First-principles data

According to r²SCAN+rVV10, F₄H₆N₂Sn (P2₁/c, #14) has a C11 of 48.5 GPa, a C12 of 11.7 GPa, a C13 of 30.9 GPa, a C22 of 33.7 GPa, a C23 of 18.2 GPa and a C33 of 84.0 GPa. According to r2SCAN, TiFe2Ni9 (P4/mmm) has a bulk modulus B of 212 GPa. At the r²SCAN+rVV10 level, C₁₄H₄N₂O₈Pb₂ (C2/c, #15) shows a m*_DOS (electrons) of 4.0 m0, an electron effective density of states (Nc) at 300 K of 2e+20 per cm³, an energy difference between the first and second conduction bands of 0.00 eV, a hole effective mass of 3.1 m0, a valence band DOS mass of 2.8 m0 and an effective density of states at the valence band edge at 300 K of 1.2e+20 per cm³. According to r2SCAN, La₂Au₃Sn₆ intermetallic (I4mm, #107) has a theoretical Eg (with SOC) of 0.00 eV. In the lab, La2Au3Sn6 (La2Zn3Ge6 type, Cmcm) shows a band gap of 0 eV (a metal, no gap). According to r²SCAN+rVV10 shifted to the HSE06 gap, C₇H₅KO₅S (P-1, #2) has a photon energy at which the direct absorption coefficient reaches 1 μm⁻¹ of 4.70 eV, a theoretical absorption edge offset above Eg of 0.07 eV, a photon energy at which the direct absorption coefficient reaches 10 μm⁻¹ of 4.71 eV, a direct absorption coefficient at 589 nm of 0.00 per μm and a η_max of an ideal 0.5 μm thick solar cell (direct transitions only) of 0.0 %. At the r2SCAN level, strontium titanium hydride (SrTiH₅) (Pnma, #62) shows a hole mass along the a-axis of 1.2 m0, a mh* along b of 3.1 m0 and a hole effective mass along [001] of 32 m0. At the r2SCAN level, calcium nickel rhodium boride (CaNi₂RhB) (P4/mmm, #123) shows a Ni–B nearest-neighbor distance of 1.99 Å, a Rh–B nearest-neighbor distance of 2.07 Å and a Ca–Rh nearest-neighbor distance of 2.81 Å. According to r2SCAN, ordered Ba₀.₅Ca₀.₅La (P4mm, #99) has a magnetic moment per atom of 0.0 μB per atom.